DFT results

FeMn3 [Pm-3m] by mBEEF => volume per atom 10.0 Å³/atom